{"compound": "free-standing (011) slab of polar orthorhombic (Pca21) HfO₂ with 8 cation layers", "system": "c is the polar axis, O adatoms bound as peroxide, 1 per 37 Å² on each surface", "method": "r²SCAN+rVV10", "remark": "not checked against measurements; it may have no barrier to the lower form; only metastable; the k-mesh can miss a band edge", "surface ionization energy at the positive end of the polarization [eV]": 5.45, "ionization energy (IE) at the face with negative polarization charge [eV]": 6.64, "EA (positive polar face) [eV]": 2.19, "EA (negative polar face) [eV]": 3.39, "theoretical VBM–CBM gap (counting any surface states) [eV]": 3.2}
{"compound": "free-standing wz-GaN(11-20) (bulk space group P6_3mc, thickness of 10 cation layers)", "system": "-2% in-plane biaxial strain, unpassivated", "method": "one-shot HSE06 on r²SCAN+rVV10 orbitals and geometries", "remark": "this method missed its lab check; the k-mesh can miss a band edge", "IE from the bulk valence band edge (two-face mean) [eV]": 6.52}
{"compound": "free-standing α-Ga₂O₃(0001) thin film (corundum, R-3c, 6 cation layers)", "system": "H₂O adsorbed on both surfaces at 1 per 22 Å² each, indexed to lattice parameters 5.0, 5.0 and 13.4 Å", "method": "r²SCAN+rVV10", "remark": "the same calculation in HSE06 missed its lab check; sensitive to the arrangement of H; the k-mesh can miss a band edge", "IE from the bulk valence band edge (two-face mean) [eV]": 8.01}
{"compound": "free-standing (100) slab of polar orthorhombic (Pca21) HfO₂ with 6 cation layers", "system": "c as the polar axis, adsorbate-free 1×2 supercell of area 51 Å² containing 2 La_Hf and 1 V_O, dopants in the first cation layer from the surface", "method": "r²SCAN+rVV10", "remark": "not checked against measurements; the doped film is only metastable; the k-mesh can miss a band edge", "E_vac − E_VBM at the surface closest to the dopants [eV]": 5.57, "far-side ionization potential (IP) [eV]": 7.67, "electron affinity χ on the dopant side [eV]": 1.81, "EA (far face) [eV]": 3.91, "theoretical VBM–CBM gap (counting any surface states) [eV]": 3.8}
{"compound": "unsupported (101) nanosheet comprising 3 cationic layers of orthorhombic Pbcn-ZrO₂", "system": "Miller indices referred to a 5.0 × 5.6 × 5.2 Å cell, clean surface", "method": "HSE06 on r²SCAN+rVV10 geometries", "remark": "not checked against measurements; the Pbcn crystal isn't quite a minimum; the film left that phase as it relaxed, and what it became depends on the search; the k-mesh can miss a band edge", "ionization potential (IP) at the face with the higher vacuum level [eV]": 7.74, "surface ionization potential on the side where the vacuum level lies lower [eV]": 7.65, "higher-vacuum-level-side electron affinity [eV]": 2.33, "lower-vacuum-level-side electron affinity [eV]": 2.24, "theoretical VBM–CBM gap (counting any surface states) [eV]": 5.4}
{"compound": "free-standing (001) slab of polar orthorhombic (Pca21) Hf₀.₅Zr₀.₅O₂ with 6 cation layers", "system": "NH₃ coverage of 2 per 26 Å² on each side, polar axis along [001], Hf and Zr on alternating planes, faces identified by the as-cut polarization", "method": "HSE06 on r²SCAN+rVV10 geometries", "remark": "not checked against measurements; the film left that phase as it relaxed, and what it became depends on the search; sensitive to the arrangement of H; the k-mesh can miss a band edge", "surface ionization energy at the positive end of the polarization [eV]": 4.42, "ionization energy (IE) at the face with negative polarization charge [eV]": 5.63}
{"compound": "free-standing (101) slab of tetragonal (P42/nmc) ZrO₂ with 6 cation layers", "system": "indexed on a 3.6 × 3.6 × 5.2 Å cell, bare, doped with 1 Al for Zr and 1 interstitial H per 45 Å² cell, dopants in the second cation layer", "method": "one-shot HSE06 on r²SCAN+rVV10 orbitals and geometries", "remark": "not checked against measurements; the k-mesh can miss a band edge", "E_vac − E_VBM at the surface closest to the dopants [eV]": 7.64, "far-side ionization potential (IP) [eV]": 7.90, "electron affinity χ on the dopant side [eV]": 2.23, "EA (far face) [eV]": 2.49, "theoretical VBM–CBM gap (counting any surface states) [eV]": 5.4}
{"compound": "8-cation-layer rutile (P42/mnm) SnO₂(110) slab in vacuum", "system": "clean surface", "method": "one-shot HSE06 on r²SCAN+rVV10 orbitals and geometries", "remark": "this method missed its lab check; the k-mesh can miss a band edge", "IE from the bulk valence band edge (two-face mean) [eV]": 9.15}
{"compound": "free-standing (001) slab of polar orthorhombic (Pca21) Hf₀.₅Zr₀.₅O₂ with 6 cation layers", "system": "polar axis c, Hf and Zr in alternate planes, 1×2 cell, with 2 × (OH⁻ added on the positive face and H⁺ added on the negative face), doped with 2 Gd for Hf and 1 O vacancy per 53 Å² cell, dopants in the outermost cation layer at the polarization's positive face", "method": "one-shot HSE06 on r²SCAN+rVV10 orbitals and geometries", "remark": "not checked against measurements; includes a lasting rearrangement of the host; sensitive to the arrangement of H; the k-mesh can miss a band edge; 4f levels left out", "surface ionization energy at the positive end of the polarization [eV]": 7.26, "ionization energy (IE) at the face with negative polarization charge [eV]": 6.28, "EA (positive polar face) [eV]": 2.30, "EA (negative polar face) [eV]": 1.32, "theoretical VBM–CBM gap (counting any surface states) [eV]": 5.0}